Calculated properties

With r2SCAN, we obtain for the (111) surface plane of IrSn3 (Cmce, no. 64) a specific surface energy of 0.80 J m⁻². With r2SCAN, we obtain for the (101) surface plane of zirconium monogermanide (Cmcm, no. 63) a specific surface energy of 1.19 J m⁻². Calculations on the (110) surface of Sc6Cu2O (P21/c) with r2SCAN+rVV10 yield a specific surface energy of 1.83 J m⁻². Calculations on the (30-1) surface plane of HgZn2Si3As6 (C2, no. 5) with r2SCAN yield a specific surface energy of 0.69 J m⁻². With r2SCAN, we obtain for the (02-21) surface plane of Pb2HfSnO6 (R3, no. 146) a specific surface energy of 1.07 J m⁻². Calculations on the (112) surface of Ti2Fe4SnSi (P4/mmm) with r2SCAN yield a specific surface energy of 2.05 J m⁻². Calculations on the (311) surface plane of CoAl2 (Fm-3m, no. 225) (spin-unpolarized) with r2SCAN yield a specific surface energy of 1.63 J m⁻². Calculations on the (001) surface plane of Ge2Si (P-42m, no. 111) with r2SCAN yield a specific surface energy of 1.19 J m⁻². Calculations on the (100) surface plane of Ni2Rh3Pt3 (Im-3m, no. 229) with r2SCAN yield a specific surface energy of 2.32 J m⁻². Calculations on the (110) surface plane of NaGaGeO4 (Pna2_1, no. 33) with r2SCAN (remark: may be polar) yield a specific surface energy of 1.08 J m⁻². With r2SCAN, we obtain for the (40-1) surface plane of LiCaY3GeS4 (Cm, no. 8) a specific surface energy of 0.63 J m⁻². Calculations on the (310) surface plane of CaCdBe(SO4)F4 (I-4m2, no. 119) with r2SCAN yield a specific surface energy of 0.50 J m⁻². With r2SCAN, we obtain for the (102) surface plane of Sc2AgZn (P4/mmm, no. 123) a specific surface energy of 1.36 J m⁻². With r2SCAN, we obtain for the (010) surface of Ir5Ge3 (Pbam) a specific surface energy of 1.56 J m⁻². With r2SCAN, we obtain for the (30-1) surface plane of Hf2Ta4Rh5Ir2Sb7 (C2, no. 5) (remark: may be polar) a specific surface energy of 1.74 J m⁻². With r2SCAN+rVV10, we obtain for the (11-2) surface of InGa3S5 (P1) a specific surface energy of 0.52 J m⁻².